With PBE0-D3(BJ) on r2SCAN+rVV10 geometries, we obtain for the reaction Si-OH + HBr → Si-Br + H2O of one molecule with one Si-OH bond in SiO2 glass with six Si atoms per OH group (represented by Si36O75H6) (mean of representative bonds, n = 3) (remark: the same calculation in r2SCAN+rVV10 missed its lab check on reaction energies; the glass is a bond-switching model; at some sites it includes a lasting rearrangement of the glass) a ΔE_rxn (vs. free molecule + empty glass, by-product removed to the gas phase, negative = favourable) of 0.42 eV.